Calculated properties

Calculations on a neutral Si monovacancy (site 1 of 5) in Si$_{5}$Ge$_{3}$Sn$_{2}$ in Imm2 (30 atoms per supercell) with DFT-r2SCAN yield a mean radial displacement of the defect's first coordination shell (positive outward) of -0.275 Å and a largest displacement of a host atom of 0.412 Å.